pristine Mo(110), reaction Mo(cht)(CO)3 → Mo(cht)(CO)2* + CO* (Mo(cht)(CO)3 = tricarbonyl(cycloheptatriene)molybdenum) at a full inhibitor layer of 3-hexyne (bound by hexyne → C6H9* + ½ H2; 3.3 per nm²), slab cell with a surface area of 1.54 nm² by optB88-vdW//r2SCAN+rVV10 (remark: not checked against measurements) -> reaction energy (from the separated reactants to the adsorbed products) -0.37 eV
amorphous SiO2 with one OH group to six Si (modelled as Si36O75H6), reaction Si-OH + HCl → Si-Cl + H2O of one molecule with one Si-OH bond, at one 1.61 Å bond picked for a low transition state, with the attacked Si bonded to 4 O, and the leaving O to 1 H and 1 Si at an angle of 125° to the bond by rev-vdW-DF2 on r2SCAN+rVV10 geometries (remark: the same calculation in r2SCAN+rVV10 missed its lab check on reaction energies; the glass is a bond-switching model) -> reaction energy (from the free gas and the empty glass, with the by-product removed to the gas, negative if favourable) 0.36 eV
dissociation of SiCl3N(C(CH3)(NCH(CH3)2))(CH(CH3)2)* into SiCl2N(C(CH3)(NCH(CH3)2))(CH(CH3)2)* and Cl* on Co/Si-terminated CoSi(100) by RPBE//rev-vdW-DF2 (remark: not checked against measurements; a lower, chelated state may have been missed) -> reaction energy (each species adsorbed separately) -1.14 eV
decomposition of the BN adsorbate to B and N adatoms on mixed Al/Rh-terminated RhAl(110) by r2SCAN+rVV10//rev-vdW-DF2 (remark: not checked against measurements) -> reaction energy (each species adsorbed separately) 0.93 eV
glassy Si3N4, reaction Si-N + H2S → Si-SH + H-N of one molecule with one Si-N bond, one scissile bond of 1.65 Å chosen for a low-energy transition state and product, 4 N around the attacked Si, 3 Si around the leaving N at 118° and 132° to the scissile bond by r2SCAN on r2SCAN+rVV10 geometries (remark: the same calculation in r2SCAN+rVV10 missed its lab check on reaction energies; a learned potential made the glass; the molecule splits at another bond first; the attacked bond doesn't fully break) -> reaction energy (from the free gas and the empty glass, negative if favourable) 0.82 eV
amorphous Al2O3 film surface with an areal OH density of 7.2/nm², reaction InMe3 → InC2H6* + CH3* (InMe3 = trimethylindium), slab cell with a surface area of 1.11 nm² by optB88-vdW//r2SCAN+rVV10 (remark: not checked against measurements; one patch of a glass that a learned potential made; the slab has a lower form) -> reaction energy (from the separated reactants to the adsorbed products, with the surface annealed) -1.44 eV
conversion of Ta(NH)Br5* + H* to Ta(NH)Br4* + HBr* on the N termination of ε-TaN(10-11) by r2SCAN+rVV10//rev-vdW-DF2 (remark: this method puts whole depositions too far uphill) -> reaction energy (each species adsorbed separately) -0.13 eV
reaction Ir(cyclo[CCH2CH2CHCHCH2CH2CH])(MeCp)* → Ir(MeCp)* + cyclo[CCH2CH2CHCHCH2CH2CH]* on Ir(211) by optB88-vdW//rev-vdW-DF2 (remark: this method puts whole depositions too far uphill) -> reaction energy (each species adsorbed separately) -0.41 eV